Computed values

rhombohedral In3Ga4P4As3 (space group R3m) by optB86b-vdW (remark: doubtful: the gap is so narrow that the bands may be crossed or inverted) => calculated Eg 0.06 eV
Ca3Se2Te (space group P-3m1) by r²SCAN => calculated Eg 1.94 eV